- (101) surface of α-cristobalite SiO2 with 4.9 Q³ silanols/nm², band of the torsion of OH bonded to Hf (one mode per cell) at the reacting site before the step Hf-O-H* + ZrCl4 → Hf-O-ZrCl3* + HCl (earlier: HfCl4 binds at O-H and loses Cl as HCl, then H2O replaces the grafted group's Cl with OH, releasing HCl (three times)), 1.6 nm² per periodic cell: rev-vdW-DF2 (remark: such values missed their lab check in r2SCAN+rVV10; less sure, as it couples to atoms that were held) harmonic wavenumber 419 cm-1
- Si(001)-2×1 with adsorbed H on all spectator sites, band of the bend of SiH bonded to Ge and two Si (2 modes per cell) at the reacting site after the step GeH4(g) → GeH3* + H* (at the two atoms of one dimer (bare Si and bare Ge)), 2.4 nm² per periodic cell: r2SCAN+rVV10 (remark: the product may have lower forms) harmonic wavenumber (intensity-weighted mean) 623 cm-1, harmonic wavenumber with D in place of H 461 cm-1
- β-Si3N4(0001) functionalized with NH2 at 6.0/nm² and NH at 6.0/nm², band of the bend of NH bonded to two Si (one mode per cell) at the reacting site after the step N-H* + SiMe3Cl → N-SiMe3* + HCl, 1.5 nm² per periodic cell: r2SCAN+rVV10 (remark: such values missed their lab check in r2SCAN+rVV10; the product may have lower forms) harmonic wavenumber 1274 cm-1
- baddeleyite-type HfO2, complex formed by a hydrogen interstitial defect and a hydrogen interstitial defect, charge 0, C1 symmetry, local vibrational mode: the highest of 4, mainly a stretch of H-H: DFT (r2SCAN) harmonic wavenumber 4283 cm-1, harmonic wavenumber (D in place of H at both of the defect's H) 3030 cm-1